First-principles data

Calculations on the (11-20) face of Na<sub>3</sub>Ca<sub>3</sub>InP<sub>4</sub> (P6<sub>3</sub>mc, No. 186) (outermost layer Na (out of NaCa), subsurface P, Ca (out of NaCa) and NaCaInP<sub>2</sub>, from the bulk band edges) with DFT (r2SCAN) yield a conduction band minimum below the vacuum level of 1.35 eV. With r2SCAN+rVV10, we obtain for the (01-1) surface of C18H10Cl8CuF4N2S2 (P-1) (ending in H over Cl) a sphere-integrated magnetic moment of the topmost copper atoms of 0.58 μB. With r2SCAN+rVV10 with HSE06 band edges, we obtain for a La vacancy (VLa) in La<sub>3</sub>ZnGaSe<sub>7</sub> (P6<sub>3</sub>, No. 173) a ZPL energy for electron capture by the +1 charge state of 1.44 eV, a structural relaxation energy after a defect of charge +1 captures an electron of 0.92 eV, an avg. phonon energy (e⁻ capture at q = +1) of 14 meV, a Huang–Rhys factor (lower bound) for electron capture in the +1 charge state of 64.1 and a configuration-coordinate crossing-point barrier for electron capture by the +1 charge state of 0.07 eV. Calculations on the (331) surface of vacancy-ordered double perovskite Rb2ZrCl6 (Fm-3m) (ending in 2 Cl (out of RbCl3) over RbCl (out of RbCl3) and Zr) with r2SCAN+rVV10 yield a surface energy γ of 0.18 J/m². With r2SCAN+rVV10, we obtain for the (001) face of BaLa<sub>2</sub>S<sub>4</sub> (Pnma, No. 62) (outermost layer S, subsurface S and Ba) a calculated band gap energy at the crystal face of 2.20 eV. With r2SCAN with HSE06 band edges, we obtain for a Co vacancy (VCo) in Sr<sub>3</sub>Co(CN)<sub>3</sub> (P6<sub>3</sub>/m, No. 176) (under the most favorable growth conditions for the defect) (remark: further charges may be stable) an energy of defect formation with the Fermi level at the gap centre of 3.13 eV. Calculations on Ca<sub>2</sub>CuZn<sub>2</sub>P<sub>3</sub> (P6<sub>3</sub>/mmc, No. 194) with DFT (r2SCAN) yield a ΔE<sub>f</sub> of -0.91 eV/atom. With DFT (r2SCAN), we obtain for a dilute B solute on Ge's site in Ta3Ge (I-4) a solution energy referenced to the solute chemical potential at saturation of 0.83 eV and a ΔV on adding the solute of -8.6 Å³ per solute atom. Calculations on Sc on Zr's site next to Ti on Zr's site in monoclinic ZrO2 (P21/c) with DFT (r2SCAN) yield a lowest obtained energy ΔE<sub>min</sub> at 4.56 Å defect spacing and charge -1, measured from the closest-pair configuration of 0.08 eV. Calculations on N on O's site next to Na on Cu's site in Cu2O (Pn-3m) with hybrid DFT (HSE06) yield an acceptor ionization energy (−/0) of 1.17 eV and a (−/0) charge transition level below the CBM of 0.86 eV. With r2SCAN with HSE06 band edges, we obtain for a N dopant on a Te site (NTe) in Cu<sub>2</sub>ZnSiTeS<sub>3</sub> (Cm, No. 8) an acceptor ionization energy (−/0) of 0.11 eV and a (−/0) charge transition level below the CBM of 1.74 eV. With DFT (r2SCAN), we obtain for Bi<sub>3</sub>IrO<sub>7</sub> (Cmcm, No. 63) a magnetic moment per atom of 0.07 Bohr magnetons per atom. With r2SCAN+rVV10 with HSE06 band edges, we obtain for AgInP2Se6 (P-31c) a p-type pinning energy E<sub>pin</sub>(p) − E<sub>VBM</sub> of -0.10 eV and a depth of the n-type pinning level below E<sub>C</sub> of 0.25 eV. With hybrid DFT (HSE06), we obtain for the (01-12) face of La<sub>3</sub>ScO<sub>6</sub> (R-3, No. 148) (outermost layer O (out of LaO<sub>2</sub>), subsurface LaO (out of LaO<sub>2</sub>) and La, from the bulk band edges) an ionization energy of 6.26 eV. With DFT (r2SCAN), we obtain for the (111) face of low-temperature monoclinic BaBiO<sub>3</sub> (P2<sub>1</sub>/c, No. 14) (outermost layer 2 O, subsurface 2 O and O, from the bulk band edges) an ionization energy of 4.77 eV. Calculations on Al on Zn's site in LaZn3As3 (Pnma) (site 4c at 0.05 0.25 0.77) with r2SCAN with HSE06 band edges (remark: further charges may be stable) yield a (0/+) charge transition level above the VBM of 0.44 eV and a donor ionization energy (0/+) of 0.01 eV. With r2SCAN with HSE06 band edges, we obtain for a Bi interstitial (Bi<sub>i</sub>) in SrBi<sub>2</sub>O<sub>6</sub> (P-31m, No. 162) (host decomposition products as atomic reservoirs) (remark: further charges may be stable) an energy of defect formation with the Fermi level at the gap centre of 0.52 eV. Calculations on the (10-11) surface of Ca10(PO4)6Te (P-3) (ending in O (out of CaO2) over Ca (out of CaO), O (out of CaO), O, PO, CaO (out of CaO2) and PO2) with DFT (r2SCAN) yield a surface energy γ of 1.06 J/m². With r2SCAN+rVV10, we obtain for the (110) face of ordered Sn<sub>0.75</sub>Ge<sub>0.25</sub>Te (P4/mmm, No. 123) (outermost layer Sn<sub>3</sub>GeTe<sub>4</sub>, subsurface Sn<sub>3</sub>GeTe<sub>4</sub>) a surface energy γ of 0.32 J/m². Calculations on the (210) face of Pb<sub>3</sub>SnTe<sub>4</sub> (Pm-3m, No. 221) (outermost layer a half layer of Pb<sub>2</sub>Te<sub>2</sub>, subsurface PbSnTe<sub>2</sub>, from the bulk band edges) with r2SCAN+rVV10 yield an ionization energy of 4.08 eV. With hybrid DFT (HSE06), we obtain for a defect pair of a Sb dopant on a Ge site and a Sb dopant on a Ge site (SbGe–SbGe) in tetragonal GeO<sub>2</sub> a net magnetic moment of the defect with charge +2 of 0 μB. Calculations on Cl on Se's site next to a vacancy of Se in zinc-blende ZnSe (F-43m) with hybrid DFT (HSE06) (remark: the host may rearrange around Cl_Se–v_Se(+1)) yield a (+/3+) charge transition level above the VBM of 0.91 eV and a (+/3+) charge transition level below the CBM of 1.50 eV. With DFT (r2SCAN), we obtain for the (11-26) face of ordered Mg<sub>0.5</sub>Hg<sub>0.5</sub>O (R-3m, No. 166) (outermost layer O, subsurface MgHg) a surface energy γ of 1.00 J/m². Calculations on the (001) face of RuB<sub>2</sub> (Pmmn, No. 59) (outermost layer Ru, subsurface 2 B) with DFT (r2SCAN) yield a workfunction of 3.52 eV. With r2SCAN on a learned potential's paths, we obtain for W vacancy diffusion in W<sub>2</sub>B (I4/mcm, No. 140) (path: the easiest) a migration energy barrier of 2.86 eV. With r2SCAN with HSE06 band edges, we obtain for a Bi antisite on the Nd site (BiNd) in NdBi<sub>2</sub>O<sub>4</sub>I (P4/mmm, No. 123) (remark: further charges may be stable) a number of unpaired spins in the +2 charge state (4f electrons not counted) of 0.00, a number of unpaired spins in the +1 charge state (4f electrons not counted) of 1 and a number of unpaired spins in the 0 charge state (4f electrons not counted) of 0.00. With DFT (r2SCAN), we obtain for the (21-31) face of Ca<sub>3</sub>TaO<sub>6</sub> (R-3, No. 148) (outermost layer a half layer of O, subsurface Ta, 2 O and O and, on the other side, outermost layer a half layer of O, subsurface O, O, CaO<sub>2</sub>, 2 Ca, Ta, 2 Ca, CaO<sub>2</sub>, O, O, 2 O and Ta) a mean surface excess energy per unit area of 0.69 J/m² and a mean surface stress (f<sub>xx</sub> + f<sub>yy</sub>)/2 (tension positive) of 0.7 N/m. With hybrid DFT (HSE06), we obtain for the (103) face of Ag<sub>2</sub>BeSnS<sub>4</sub> (I-42m, No. 121) (outermost layer S, subsurface Sn, from the bulk band edges) a conduction band minimum below the vacuum level of 4.69 eV. With r2SCAN+rVV10, we obtain for the (-111) face of C<sub>26</sub>H<sub>36</sub>Cd<sub>2</sub>N<sub>2</sub>S<sub>6</sub> (P-1, No. 2) (outermost layer H (out of HS), subsurface H, C (out of CH), a half layer of H, H (out of CH), H<sub>2</sub>S, C, S (out of HS) and CdNH<sub>2</sub>, from the bulk band edges) a conduction band minimum below the vacuum level of 1.93 eV. Calculations on the (010) face of Rb<sub>2</sub>Ni(H<sub>2</sub>P<sub>2</sub>O<sub>7</sub>)<sub>2</sub>·2H<sub>2</sub>O (P-1, No. 2) (outermost layer a half layer of O, subsurface H and O) with r2SCAN+U yield an E − E<sub>VBM</sub> of occupied surface states of 0.19 eV and a mean of the two principal surface stresses (tension positive) of 0.3 N/m. With DFT (r2SCAN), we obtain for the (10-2) surface of LaZnB5O10 (P21/c) (ending in LaO over BO) a Δz of surface La (positive away from the slab center) of -0.28 angstrom and a Δz of surface O (positive away from the slab center) of -0.13 angstrom. Calculations on a neutral La vacancy (VLa) in La<sub>6</sub>Pd<sub>13</sub>Zn<sub>4</sub> (Im-3m, No. 229) (at the La-rich extreme) with DFT (r2SCAN) yield a ΔE<sub>f</sub> of 3.64 eV.